PET-OMAD-S (machine-learned potential) run on rock-salt SnP finished: volume per atom = 21 Å³ per atom
PET-OMat-S+D3(BJ) (machine-learned potential) run on Cd4SeTe3 [Pmm2], -1.5% biaxial strain in the (100) plane finished: volume per atom = 33 Å³ per atom
DFT (r2SCAN) run on cubic Sn3Ag [#221] finished: volume per atom = 25 Å³ per atom
PET-OMat-S (machine-learned potential) run on MgZnO2 [Pmmn] finished: volume per atom = 10 Å³ per atom